First-principles data

We ran DFT-PBEsol on RhCo [P6̄m2, #187] (+1.5% (112̄0) biaxial strain) and found that its cell volume per atom is 12.6 A^3/atom.